Simulation summary

Task: estimate the PBEsol result for MgIrGe(10-10) [#189] (22.8-Å-thick slab).
Answer: work function 4.15 eV

Task: estimate the r²SCAN+rVV10 result for BeTlBr3 [#12].
Answer: hole mass (harmonic mean over directions) 1.399 m_e